- Ca₃PI₃ [I4₁32]: r²SCAN shear modulus of elasticity 17 GPa, E 42 GPa
- manganese iron cobalt phosphide Mn₂FeCoP₂ [Pmc2₁]: r²SCAN shear modulus of elasticity 99 GPa, E 246 GPa
- BaScO3 [Pm-3m]: r²SCAN enthalpy of formation -3.05 eV atom⁻¹
- MgSe₂O₅ [Pbcn]: r²SCAN crystal density 4.06 g/cm3, ΔE vs. competing phases -31 meV atom⁻¹, atomisation energy per atom 4.04 eV atom⁻¹